Computed values

At the RPBE//rev-vdW-DF2 level, Ru(CH3)/Ru(0001) (remark: the same calculation in rev-vdW-DF2 missed its lab check) shows a ΔEf (vs. Ru(s), CH4(g), H2(g)) of 1.55 eV. At the DFT (r2SCAN) level, an O atom (neighbours Ga at 1.84 Å (which has 4 O), Ga at 1.89 Å (3 O), In at 2.13 Å (6 O); 3.03 Å from the defect) at an O vacancy (charge +1; the missing O was bonded to 1 In and 2 Ga; nearest metals Ga at 1.8 Å, Ga at 2.0 Å, In at 3.1 Å, Ga at 3.2 Å and Zn at 3.3 Å) in amorphous multicomponent oxide with In, Ga and Zn cations in a mole ratio of 1:4:1 (remark: a learned potential made the glass; this form is never the stable one in HSE06) shows an integrated s spin density within the atom's PAW sphere of 0.007 electrons and a p component of the local spin magnetization in the PAW sphere of 0.061 electrons. According to rev-vdW-DF2, the loss of one H atom from adsorbed CH3CH to the N/Ti-terminated TiN(100) surface, leaving CH3C* and H* (remark: not checked against measurements) has a reaction energy for separately adsorbed reactants and products of 0.81 eV. According to optB86b-vdW, a 4-layer stack of InSe in AbbA BaaB AbbA BaaB stacking (sites lettered from the bottom, anions in capitals) (remark: not checked against measurements) has a lattice constant set equal to that of the freestanding monolayer of 4.022 Å, a binding energy per pair of adjacent layers of 18.50 meV/Å², a dipole potential step (upper vacuum relative to lower vacuum) of 0.0 mV and a vertical electric polarisation P_2D (upwards taken as positive) of 0.000 pC/m. According to DFT (r2SCAN), a Mg dopant on a Ga site in zincblende gallium monoarsenide (in the q = -1 charge state) has a d_Mg–As (4 nearest As) of 2.54 Å and a radial force constant kr between Mg and each of its 4 nearest As neighbours of 5.2 eV/Å². According to rev-vdW-DF2, EtCpH adsorbed on Si-terminated NiSi2(111) (EtCpH: 1-ethylcyclopentadiene) (remark: this method missed its lab check) has an adsorbate binding energy (negative = attractive) of -1.46 eV and a formation energy referenced to gas-phase CH4 and H2 of 5.65 eV. At the r²SCAN+rVV10 + harmonic transition-state theory on rescaled rev-vdW-DF2 geometries and vibrations level, outward diffusion of O at the Co/Si-terminated CoSi(100) surface (1.3 O atoms/nm², from its most stable site 2.15 to 4.3 Å deep to that up to 2.15 Å deep) (remark: not checked against measurements; the slab may have a lower magnetic state; a lower route may have been missed) shows a log₁₀ k (T = 200 °C, k in s⁻¹) of 3.3, a log₁₀ k (T = 300 °C, k in s⁻¹) of 5.1 and a log₁₀ k (T = 400 °C, k in s⁻¹) of 6.3. According to r²SCAN+rVV10, one He atom on free-standing pristine monolayer 1T-PtSe2 (physisorbed configuration) has a theoretical HOMO–LUMO gap at the Γ point in a periodic sheet of 48 atoms of 1.55 eV. According to r²SCAN+rVV10//rev-vdW-DF2, SiCl2OC(CH3)(CHC(CH3)(O)) on CoSi2(111) terminated by silicon (remark: the same calculation in rev-vdW-DF2 missed its lab check) has an E_f vs. CH4(g), H2O(g), SiH4(g), HCl(g) and H2(g) of 1.53 eV. According to r²SCAN ΔSCF, an O atom (of a hydroxyl; neighbours Zn at 2.09 Å (which has 4 O), In at 2.11 Å (5 O), In at 2.27 Å (5 O); H at 0.970 Å; 0.97 Å from the defect) at an O vacancy holding two H (charge +2; as one H on metal and a hydroxyl; the missing O was bonded to 1 In, 1 Ga and 1 Zn; nearest metals Zn at 1.9 Å, In at 2.1 Å, Ga at 2.7 Å, Zn at 3.4 Å and Zn at 3.4 Å) in low-density amorphous structure of InGaZnO4 at 5.53 grams per cubic centimetre (remark: a learned potential made the glass; without the cell's charged background, about 0.2 eV higher per unit of positive charge) has an O 1s chemical shift in binding energy, referenced to the average of all O sites in the defect-free film of 1.95 eV. At the transition-state theory on optB88-vdW//r²SCAN+rVV10 level, the reaction N-[C2H6ClSi]* + HfCl4 → N-HfCl3* + [C2H6ClSi]Cl at a full inhibitor layer of dichlorodimethylsilane (bound by SiMe2Cl2 + H* → SiC2H6Cl* + HCl; 2.6 per nm²), less one molecule per cell, on amorphous Si3N4, surface groups: 4.3 NH2/nm² + 4.3 NH/nm² (supercell area 1.16 nm², p_gas = 10 Pa) (remark: not checked against measurements; an unconfirmed saddle; its edge-sharing tetrahedra may be unusually reactive; one patch of a glass that a learned potential made; the slab has a lower form; with estimated vibrations) shows a log10 of net reaction events per site per second at 150 °C, disregarding competing reactions of -28.3, a log10 of net reaction events per site per second at 250 °C, disregarding competing reactions of -20.4 and a log10 of net reaction events per site per second at 350 °C, disregarding competing reactions of -16.5. At the r²SCAN+rVV10//rev-vdW-DF2 level, the reaction IrCl2* → IrCl* + Cl* on Si-terminated IrSi(011) (axes b < a < c) (remark: the same calculation in rev-vdW-DF2 missed its lab check; the saddle has no imaginary mode on a rigid slab) shows an Ea from the adsorbed reactant of 0.09 eV.